Calculated properties

Ni2AuSn [P4/mmm]
functional: MACE-MPA-0 (machine-learned potential)
lowest optical phonon at the zone centre (negative if imaginary): 76.21 cm⁻¹

MnWB [P4/mbm], on the lattice of MoWB
functional: PBEsol
transverse speed of sound in a polycrystal: 3.053 km/s
elastic Debye temperature: 437.7 K

Hf3Zr2MnGaSb2 [Amm2], ferromagnetic order
functional: HSE03
calculated band gap: 0.00 eV

In2AlGa3Se6 [P1], ordered variant in P1
functional: r2SCAN+D3(BJ)
remark: doubtful: it includes the strain energy of another functional's geometry
energy relative to the Cm order: 0.939 meV/atom